Computed values

- hexagonal Laves phase HfCr₂: r2SCAN+rVV10 N(E) within ~0.4 eV of E_F 0.744 states/eV per atom
- TiSSe [P63mc], sheet, 3 layers: LDA (remark: doubtful: the k-mesh, or the interpolation on it, may be too coarse) N(E) within ~0.2 eV of E_F 0.276 states/eV per atom
- InTiF₄ [#215]: SevenNet-0 (machine-learned potential) atomic volume 25 Å³ per atom
- wurtzite MgS, (101̄0) facet, 7.0 Å film: LDA electron affinity χ 3.4 eV